First-principles data

The Sc<sub>Hf</sub>-La<sub>Hf</sub> associate in monoclinic hafnium oxide (charge -1, spin 1/2, about C1 symmetry, nucleus: Hf with 7 O at 2.05 to 2.22 Å, 3.05 Å from the atom with the most spin) was studied in r2SCAN on HSE06 geometries (remark: this charge is never the stable one; the isotropic part lacks core polarization), where its ¹⁷⁷Hf isotropic hyperfine parameter a<sub>iso</sub> equals -8.60 MHz and its ¹⁷⁷Hf anisotropic hyperfine parameter b (A∥ = a + 2b) equals -0.42 MHz.